Computed values

Formula & Space group & Case & Functional & Remark & Result \\
\hline
amorphous InGaZnO4 of low density (4.75 g/cm³) & - & In atom (neighbours O at 2.10, 2.15, 2.15, 2.18 and 2.19 Å; nearest metal Zn at 2.92 Å; 4.38 Å from the defect) at an O vacancy (charge +1; the missing O was bonded to 3 In; nearest metals In at 1.8 Å, In at 2.0 Å, In at 2.2 Å, Zn at 3.2 Å and Zn at 3.4 Å) & r2SCAN & not checked against measurements; a learned potential made the glass; this method's Ga and In couplings were 30 to 70% too small in two measured radicals; the isotropic part lacks core polarization; this form is never the stable one in HSE06 & ¹¹⁵In hyperfine tensor average (A$_{xx}$ + A$_{yy}$ + A$_{zz}$)/3 118 MHz; A$_{min}$(¹¹⁵In) (hyperfine principal value of smallest magnitude) 117 MHz; ¹¹⁵In HFCC (intermediate-magnitude principal component) 117 MHz; strongest principal hyperfine coupling to the indium-115 nucleus 120 MHz \\
amorphous SiO2 with 4.1 OH per nm² & - & (cyclopentadienyl)tris(dimethylamido)hafnium adsorbed on a full inhibitor layer of trimethoxy(propyl)silane (bound by Si(nPr)(OMe)3 + H* → SiC5H13O2* + CH4O; 2.8 per nm²), less one molecule per cell,, 1.45 nm² cell & transition-state theory on rev-vdW-DF2//r2SCAN+rVV10 & not checked against measurements; one patch of a glass that a learned potential made; the adsorbed precursor has a lower state, perhaps behind a barrier; the slab has a lower form; with estimated vibrations & E$_{a}$(molecular desorption, 250 °C) in the Arrhenius rate law 0.74 eV; log10 of the rate constant for non-dissociative desorption in s⁻¹ at 150 °C 10.3; log10 of the rate constant for non-dissociative desorption in s⁻¹ at 250 °C 12.0 \\
amorphous InGaO_x (In/Ga = 2/1) & - & O atom (bonded to 2 In and 1 Ga at 1.83 to 2.11 Å), defect-free quenched configuration #2 & r2SCAN with semicore states & such values missed their lab check; a learned potential made the glass & nuclear quadrupole coupling constant C_Q of ¹⁷O 4.45 MHz \\
*AlH$_{3}$F → *AlH$_{2}$F + *H over Ru(0001) & - & - & harmonic transition-state theory on optB88-vdW//rev-vdW-DF2 & the same calculation in rev-vdW-DF2 missed its lab check on barriers & log10 of the forward rate coefficient in s⁻¹ at 200 °C 12.7; log10 of the forward rate coefficient in s⁻¹ at 300 °C 12.8; log10 of the forward rate coefficient in s⁻¹ at 400 °C 13.0; log10 k$_{b}$ (s⁻¹ per site, unit coverages) at 300 °C 12.9 \\
gas-phase dissociative ionization e⁻ + CrO2Me2 → CrO2Me + CH3⁺ + 2 e⁻ & - & - & B2GP-PLYP-D3(BJ)//ωB97X-D3(BJ) & not checked against measurements; the double hybrid and the other functionals disagree; spin-contaminated & thermochemical reaction threshold ΔE(0 K) 14.27 eV \\
the gas-phase dissociative electron attachment e⁻ + GeH2I2 → GeHI2⁻ + H & - & - & r2SCAN-D4//ωB97X-D3(BJ) & not checked against measurements & thermochemical reaction threshold ΔE(0 K) -0.04 eV \\
Si in place of one W atom 4.4 Å below the W(110) surface & - & - & RPBE on rescaled rev-vdW-DF2 geometries & the same calculation in rev-vdW-DF2 missed its lab check on pure metals & Si_W defect formation energy with chemical potentials from solid Si and solid W 0.51 eV \\
aqueous-phase conversion of [TiO(OH)$_{4}$]²⁻ to [TiO(C$_{6}$H$_{4}$O$_{2}$)(OH)$_{2}$]²⁻ with uptake of one C$_{6}$H$_{6}$O$_{2}$ and release of 2 H$_{2}$O & - & ligand, in any protonation state: catecholate & r2SCAN-D4/SMD//B3LYP-D4 with 12 explicit outer waters & not checked against measurements, and ωB97M-V/SMD's mean absolute error on binding constants is 1.8 log units & log K value for the reaction at 25 °C 8.7 \\
CCHCH$_{2}$CHCCH$_{2}$CH$_{2}$CO + O → CCHCH$_{2}$CHCCHCH$_{2}$CO + OH reaction with all species adsorbed on Ir(111) & - & - & rev-vdW-DF2 & - & C-H bond length in the transition state (breaking bond) 1.34 Å; H-O bond length in the transition state (forming bond) 1.43 Å; rigid-slab imaginary frequency at the first-order saddle point, given as a positive number 1294 1/cm; q$_{Bader}$(ads) at the TS -1.39 e; ZPE difference between transition state and initial state -0.16 eV \\
clean Mo(110) surface & - & reaction [C2H5O]* + Mo(CO)6 → [C2H5O]Mo(CO)5* + CO at a full inhibitor layer of ethanol (bound by EtOH → C2H5O* + ½ H2; 5.9 per nm²), in-plane cell area 1.54 nm² & rev-vdW-DF2//r2SCAN+rVV10 & not checked against measurements & reaction energy from the separated reactants to the adsorbed products -0.54 eV \\
surface reaction ScCl$_{3}$(ads) → ScCl$_{2}$(ads) + Cl(ads) on Al$_{3}$Sc(111) (Al/Sc termination, Al precoverage 16.4 nm⁻²) & - & slab cell with a surface area of 1.16 nm² & harmonic transition-state theory on RPBE//rev-vdW-DF2 & the surface itself rearranges; the barrier may be too high, as the path starts above the reactants' lowest state; the layer rearranges into a lower form than its reference; may be too fast, as any rise to the separated fragments isn't counted & log10 of the forward rate coefficient in s⁻¹ at 200 °C 3.2; log10 of the forward rate coefficient in s⁻¹ at 300 °C 4.9; log10 of the forward rate coefficient in s⁻¹ at 400 °C 6.1 \\
SeO$_{2}$Cl → SeO$_{2}$ + Cl (gas phase) & - & - & ωB97M-V//ωB97X-D3(BJ) & not checked against measurements & bond dissociation energy D_0 0.61 eV \\
gaseous IrF3(OH) & - & name: trifluoro(hydroxo)iridium & binary-encounter-Bethe (BEB) theory on Hartree-Fock orbitals with an ωB97M-V threshold & not checked against measurements; its ionization threshold is unsure; Hartree-Fock's electronic state may differ from DFT's & peak value of the total electron ionisation cross-section Q$_{ion}$ 8.32 Å²; electron energy at the ionization cross section maximum 114 eV \\
formation of [Ga(NH$_{3}$)$_{3}$(H$_{2}$O)$_{3}$]³⁺ from [Ga(NH$_{3}$)$_{2}$(H$_{2}$O)$_{4}$]³⁺ and NH$_{3}$ in water with loss of H$_{2}$O & - & - & r2SCAN-D4/SMD//B3LYP-D4 with 12 explicit outer waters & the same calculation in ωB97M-V/SMD missed its lab check; the method's mean absolute error on like measurements is 1.9 log units & log₁₀ K$_{bind}$ (25 °C) 2.4 \\
gas-phase reaction Si(NHiPr)(OMe)3 → Si(NH2)(OMe)3 + propene & - & - & ωB97M(2)//PBE0-D3(BJ) & not checked against measurements & single-step barrier height in enthalpy at 298 K 301.4 kJ mol⁻¹ \\
wurtzite ZnO & P6$_{3}$mc, #186 & T = 300 K, BTE-RTA & HSE06 (partly with r2SCAN force constants) + Boltzmann transport (3- and 4-phonon and isotope scattering) & - & phonon mean free path ℓ at which the normalised accumulated κ is 10% 17 nm; phonon mean free path ℓ at which the normalised accumulated κ is 50% 170 nm; phonon mean free path ℓ at which the normalised accumulated κ is 90% 2400 nm \\
monoclinic HfO$_{2}$ & - & Au$_{Hf}$, charge +2, spin 1/2, about C1 symmetry, nucleus: O with 3 Hf at 2.06 to 2.11 Å, 2.59 Å from the atom with the most spin & HSE06 & - & Fermi contact hyperfine coupling a$_{iso}$ of ¹⁷O -13.6 MHz; oxygen-17 anisotropic hyperfine constant b, defined by A∥ = a + 2b -16.4 MHz; ¹⁷O quadrupole coupling constant -0.83 MHz; quadrupolar asymmetry parameter η$_{Q}$ 0.87; Voronoi atomic spin population ρ 0.096 electrons; site-projected net spin of s character (PAW sphere) 0.002 electrons \\
isolated tin adatom on an unsupported 2H-MoS$_{2}$ monolayer & - & - & r2SCAN+rVV10 & not checked against measurements & binding energy of the free neutral atom to the sheet (positive if bound) 1.19 eV \\
the aqueous cleavage of the Si-C bond of SiF3-CH3 (a cluster model of a low-k organosilicate) by acid hydrolysis with H3O⁺ & - & 1 further explicit water, etchant at 1 mol/L, associative path & DLPNO-CCSD(T)/CBS//B3LYP-D4 plus ωB97M-V/SMD solvation & this method missed its lab check; the change with temperature is unreliable; with so few waters the separated reactants lie too high, so the etchant seems too reactive & log10 k (Eyring, per bond, k in s⁻¹, 80 °C, 1 M etchant) -19.6; log10 k (Eyring, per bond, k in s⁻¹, 160 °C, 1 M etchant) -15.0 \\
solid-state Ti(C$_{7}$H$_{13}$BN)Cl$_{3}$ & - & crystal of discrete molecules, P21, 2 f.u. per primitive cell & PBE0-D4//rev-vdW-DF2 & the same calculation in rev-vdW-DF2 missed its lab check on differences between like compounds & static sublimation energy without vibrational contributions 89.8 kJ mol⁻¹; subl. enthalpy (298 K) 85.7 kJ mol⁻¹; D4 dispersion correction to the static sublimation energy 86.0 kJ mol⁻¹ \\
atomic Cl adsorbed on fluorinated monoclinic ZrO2(-111), with 18.0 F per nm² & - & coverage of 0.75 × 10¹⁴ cm⁻² & r2SCAN+rVV10 & the surface is metastable, as it has a lower form & d$_{min}$(Cl_ads-Zr_surf) 2.90 Å \\
MoF$_{3}$Cl$_{2}$ → MoF$_{3}$Cl + Cl (gas phase) & - & - & CCSD(T)//ωB97X-D3(BJ) & not checked against measurements; some of this molecule's thresholds have a large triples correction & bond dissociation energy D_0 2.44 eV \\
O vacancy near the interface of SiO$_{2}$ on the polar faces of 4H-SiC & - & 4.0 Å into the a-SiO$_{2}$ from interface 1, (0001) Si face of 4H-SiC in contact with SiO$_{2}$, bonded to 2 Si & TASK & one site in one model; shallow levels aren't counted & charge state stable throughout the bandgap of 4H-SiC 0.00 e \\
solid Cu$_{4}$(C$_{3}$H$_{9}$O$_{3}$P)$_{4}$(O$_{2}$CCF$_{3}$)$_{4}$ (SMILES of C$_{3}$H$_{9}$O$_{3}$P: COP(OC)OC) & - & disordered molecular crystal modeled as ordered, space group P$\bar{1}$, 2 formula units in the primitive cell & rev-vdW-DF2 & - & mean distance between bonded copper and oxygen atoms 2.073 Å; mean distance between bonded copper and phosphorus atoms 2.133 Å; min. intermol. F-C dist. 2.98 Å; min. intermol. F-H dist. 2.42 Å; min. intermol. O-H dist. 2.49 Å; min. intermol. Cu-F dist. 3.46 Å \\
diamond cubic Si & Fd$\bar{3}$m, #227 & Ta$_{Si}$, ground-state structure at each charge state q & r2SCAN & - & one third of the trace of the isotropic elastic dipole tensor, Tr(P)/3, in the -1 charge state with the Fermi energy at the valence-band edge (positive if the defect expands the lattice) 5.5 eV \\
wurtzite GaN & - & Sb$_{Ga}$, uncharged & r2SCAN & - & on-site IFC of Sb (softest axis) 17.1 eV/Å²; on-site IFC of Sb (intermediate axis) 17.6 eV/Å²; largest eigenvalue of the on-site force-constant matrix of Sb 17.6 eV/Å² \\
Lu-doped wurtzite GaN with Lu on 8.33% of cation sites & - & (0001) thin film under +3% biaxial strain, one quasirandom Ga$_{44}$Lu$_{4}$N$_{48}$ supercell & r2SCAN+rVV10 & this method missed its lab check & electronic dielectric constant in the basal plane 5.78; ε$_{∞}$ parallel to c 5.76 \\
h-BN & P6$_{3}$/mmc, #194 & Sr$_{B}$ & DD-RSH-CAM & this method missed its lab check & ε(0/+1) − E$_{v}$ 2.00 eV; E$_{c}$ − ε(0/+1) 4.73 eV; ε(-1/0) − E$_{v}$ 2.96 eV; E$_{c}$ − ε(-1/0) 3.77 eV \\
single Cu adatom on the Cu_0.75W_0.25 surface alloy on Cu(100) (alloyed in the top layer only) & - & - & transition-state theory on RPBE with PBEsol's prefactor & not checked against measurements; the search for paths was incomplete; a lower route may have been missed; a lower site may have been missed; the added element's arrangement is assumed; the prefactor is assumed, and may be tenfold off & k$_{ex}$ per path, adatom ↔ surface atom (T = 25 °C) 1.8e+11 s⁻¹ \\
non-crystalline Si$_{2}$N$_{2}$O & - & one Kr atom, one cell's permeation bottleneck, inside a 6 Si/2 N/4 O ring, center 1.98 Å from the nearest original glass atom position, tightest contact 2.44 Å from Kr to N & r2SCAN+rVV10 & not checked against measurements; a learned potential made the glass & energy barrier for permeation from the gas phase to the highest saddle point on the most favourable path through the glass 5.04 eV; diffusion barrier (highest point on the lowest-barrier path through the glass, relative to the lowest-energy site) 5.36 eV; zero-point energy correction to the permeation barrier 0.03 eV \\
Ru in place of one Si atom 0.4 Å below the Si-terminated ZrSi2(021) surface & - & axes c < a < b, Ru relaxes off the site & BEEF-vdW on rescaled rev-vdW-DF2 geometries & the same calculation in rev-vdW-DF2 missed its lab check on pure metals & Ru_Si defect formation energy with chemical potentials from solid Ru and solid Si -0.30 eV; energy of segregation from the corresponding site 5.3 Å deep to this site (negative if favorable) -1.35 eV \\
amorphous Al$_{2}$O$_{3}$ surface bearing 7.2 OH groups per nm² & - & reaction Ru(dmbd)(CO)3 → Ru(dmbd)(CO)2* + CO (Ru(dmbd)(CO)3 = tricarbonyl(2,3-dimethylbutadiene)ruthenium), in-plane cell area 1.11 nm² & optB88-vdW//r2SCAN+rVV10 & not checked against measurements; one patch of a glass that a learned potential made; the slab has a lower form & reaction energy from the separated reactants to the adsorbed products -0.09 eV; reaction energy from the separated reactants to the separated products 0.14 eV; desorption energy E$_{des}$ of the gas-phase product 0.23 eV \\